Computed values

At the r2SCAN level, F at the symmetric tilt GB in hcp Ru with boundary plane (11-22) and tilt axis [1-100] (substituting for Ru, 4.23 solute atoms per nm²) shows a closest F-Ru approach of 2.09 Å, a net Bader charge of the F solute atom of -0.69 e and an increase in normal expansion over the pure, solute-free grain boundary of -0.06 Å.